Computed values

| crystal | symmetry | system | theory | remark | result |
|---|---|---|---|---|---|
| GaAl4N2As3 | R3m | +0.75% biaxial strain in the (0001) plane | PET-MAD-S 1.6 (machine-learned potential) | - | E_strained − E_unstrained 1.090 meV atom⁻¹; half-trace of the in-plane stress tensor (compression negative) 1.313 GPa |
| ordered WTa0.5Nb0.5C2 | #47 | - | HSE06 hybrid DFT | - | V/N 10.6 Å3/atom |
| BaSrAuP | F-43m | - | r2SCAN meta-GGA | - | formation energy -1.03 eV per atom |
| Ge2 Sc1 | #63 | +3.6% axial strain along [001] at fixed cross-section | r2SCAN meta-GGA | - | electronic DOS in a window of about ±0.2 eV centered on the Fermi energy 0.381 states/eV per atom; E_strained − E_unstrained 13.11 meV atom⁻¹; σ_uniaxial (tensile > 0) 6.173 GPa |
| Ca2 Co3 Cu3 La3 Li1 | #5 | - | DFT-LDA | doubtful: it includes the strain energy of another functional's geometry | formation energy 0.01 eV per atom |
| ordered Sr0.8Ba0.2S | #139 | - | SevenNet-l3i5+D3(BJ) (machine-learned potential) | - | isotropic shear modulus μ (Hill approximation) 25.79 GPa; E_Hill 65.80 GPa; elastic stiffness coefficient c11 80.81 GPa; elastic stiffness coefficient c12 44.82 GPa; elastic stiffness coefficient c13 20.50 GPa; elastic stiffness coefficient c33 107.0 GPa |
| Al2 As1 B2 P1 Sb2 | #5 | - | PET-OMAD-S (machine-learned potential) | - | formation energy 0.09 eV per atom |
| Ca2 Li1 O1 P1 | #123 | - | HSE06 hybrid DFT | - | lattice parameter along the a axis 4.645 Å; length of lattice vector c 3.985 Å; theoretical density 2.589 g/cc; mean nearest-neighbor separation 2.338 Å |
| Ga1 Ge1 K1 S4 | #82 | - | DD-RSH-CAM | - | computed Eg^dir 4.845 eV |
| Fe1 Pt1 Rh1 V1 | #47 | +1% axial strain in the [001] direction | r2SCAN meta-GGA | doubtful; without LO-TO splitting | highest-frequency Γ mode without LO–TO splitting 218 cm⁻¹ |
| Ca1 Sn2 | #164 | - | PET-OMat-S (machine-learned potential) | - | elastic stiffness coefficient c44 22.28 GPa; Poisson's ratio from the Hill-averaged bulk and shear moduli 0.340; aggregate compressional wave velocity VP 3.541 km s⁻¹; isotropic aggregate VS 1.745 km s⁻¹; θD^el 185.9 K |
| MnP-type WP | Pnma | -1% biaxial strain in the (010) plane | DFT (PBEsol) | without LO-TO splitting | highest-frequency Γ mode without LO–TO splitting 438 cm⁻¹ |
| Ge1 La2 Pd2 | #71 | - | r2SCAN meta-GGA | - | formation energy -0.92 eV per atom |
| Lu2Hf2O5Se2 | I4/mmm | on the lattice of La2Hf2O5Se2 | r2SCAN meta-GGA | - | computed Eg^dir 2.561 eV |
| Nb1 Ni1 | #11 | constrained to the NiHf lattice | BEEF-vdW | - | softest optical mode frequency at q = 0 (negative if unstable) 106.4 cm⁻¹ |
| Br6 In2 K1 Lu1 | #146 | - | HSE06 hybrid DFT | - | softest optical mode frequency at q = 0 (negative if unstable) 34.55 cm⁻¹ |
| Al1 As4 Ga1 In1 V1 | #6 | +2.4% axial strain in the [100] direction | r2SCAN meta-GGA | - | longest As bond length in the first coordination shell 2.638 Å; mean strain normal to the load axis -0.622 % |
| ordered Si0.75Ge0.25O2 | #1 | - | r2SCAN meta-GGA | - | V/N 15.2 Å3/atom |
| Ta5Mo2 | R-3m | - | EAM (force field) | without LO-TO splitting | highest-frequency Γ mode without LO–TO splitting 207 cm⁻¹ |
| Ga1 Rh1 S1 | #31 | - | PET-OMat-S (machine-learned potential) | - | bulk modulus K 110 GPa |
| C1 Ni2 | #189 | - | AM05 | - | electronic DOS in a window of about ±0.2 eV centered on the Fermi energy 0.386 states/eV per atom |
| Ba2 La1 O6 Zr1 | #12 | at 8 GPa | SCAN+rVV10 | - | electronic DOS in a window of about ±0.2 eV centered on the Fermi energy 0.809 states/eV per atom |
| Sr2GaBiO6 | C2/m | - | DFT (PBEsol) | - | softest optical mode frequency at q = 0 (negative if unstable) 79.39 cm⁻¹ |
| LiInF4 | Cmmm | - | HSE06+BSE | - | binding energy of the lowest zero-momentum exciton 1.602 eV; excitation energy of the lowest-lying bright excitonic state 5.241 eV; index of refraction n at a wavelength of 589 nm accounting for electron-hole attraction 1.564 |